Calculated properties

Calculations on Zr(NEtMe)4 adsorbed on a free sheet of graphene (intact molecule, surface coverage 0.77 nm^-2) with r2SCAN+rVV10 yield a deformation energy of the surface of 0.00 eV, a deformation energy of the adsorbate of 0.07 eV, an interaction energy of the deformed adsorbate and surface of -0.82 eV and a nonlocal dispersion term of the adsorption energy of -0.63 eV.
With transition-state theory on ωB97M-V//r2SCAN+rVV10, we obtain for Mo(CO)6 adsorbed on a full inhibitor layer of trimethoxy(phenyl)silane (bound by SiPh(OMe)3 + H* → SiC8H11O2* + CH4O; 2.1 per nm²) on a-SiO₂ with a surface OH coverage of 4.1 per nm² (1.45 nm² surface unit cell, gas-phase pressure of 10 Pa) (remark: not checked against measurements; one patch of a glass that a learned potential made; the slab has a lower form; with estimated vibrations) a log10 of the equilibrium fractional coverage by the intact molecule, ignoring reactions (250 °C) of -7.0.